Calculated properties

compound, space group, case, theory, remark, result
CaCu₃Si₄O₁₂, Im3̄, -, GAM, -, harmonic mean of the directional hole effective masses 3.175 m_0; highest spin moment of any atom 0.553 μ_B
ordered Ba₀.₅Sr₀.₅HfO₃, Pm, -, SCAN, doubtful, harmonic mean of the directional hole effective masses 2.648 m_0
Cs₂PdSe₂, Pbam, -, r²SCAN+D3(BJ), -, harmonic mean of the directional hole effective masses 0.954 m_0
SbAs₃N₄O₄, P1, -, r2SCAN, doubtful, harmonic mean of the directional hole effective masses 2.227 m_0
Cs₂Rb₂HgBi₂, R3̄m, -, r²SCAN+SOC, -, harmonic mean of the directional hole effective masses 1.273 m_0
ordered Sn₀.₅Ge₀.₅N, Ima2, -, PBEsol, -, harmonic mean of the directional hole effective masses 0.575 m_0
InAlBP₃, Imm2, -, PBEsol, -, harmonic mean of the directional hole effective masses 0.235 m_0; polycrystalline shear modulus in the Voigt-Reuss-Hill approximation 48.70 GPa; modulus of elasticity (Hill average) 124.7 GPa; polycrystalline Poisson's ratio ν (Hill average) 0.281; Vickers hardness predicted by an empirical model 7.353 GPa
H4MnSOCl2, C2, -, r²SCAN+D3(BJ), doubtful, harmonic mean of the directional hole effective masses 1.528 m_0
V₂O₅, P2₁/c, "2D form, 1 layer", r²SCAN+D3(BJ), doubtful, harmonic mean of the directional hole effective masses 6.084 m_0
Ti₂PtS₄Se₂, Cm, -, rev-vdW-DF2, doubtful: the gap is so narrow that the bands may be inverted, harmonic mean of the directional hole effective masses 0.532 m_0
MgCd₂Cl₆, C2/m, "2D form, 3 layers", LDA, -, harmonic mean of the directional hole effective masses 2.660 m_0
K₂BiSbS₂Se₂, Cm, -, r2SCAN, -, harmonic mean of the directional hole effective masses 1.296 m_0
CaSb₂F₁₂, C2, "2D form, 2 layers", r²SCAN+D4, doubtful, harmonic mean of the directional hole effective masses 5.519 m_0
Pb2GeSe4, Ama2, -, r2SCAN, -, harmonic mean of the directional hole effective masses 0.662 m_0
ordered Cd₀.₈Mg₀.₂S₀.₆Te₀.₂Se₀.₂, Cm, -, r2SCAN, doubtful, harmonic mean of the directional hole effective masses 0.405 m_0
ordered BTe₀.₇₅Se₀.₂₅S, P1, -, r²SCAN+D3(BJ), -, harmonic mean of the directional hole effective masses 0.387 m_0